- Mo5OsSi12 (space group C2/m): r2SCAN meta-GGA bulk modulus B0 222 GPa
- BaIn2S4Se2Si(11-20) (space group P31), against: water: r2SCAN+rVV10 semilocal ionization energy 6.02 eV, E_vac − E_CBM (semilocal DFT) 3.51 eV
- C2La2N8Sc5Zr3 (space group Cm): r2SCAN meta-GGA bulk modulus B0 155 GPa
- BeCd2Te4Zn (space group I-42m): r2SCAN meta-GGA magnetic moment 0.0 μB/atom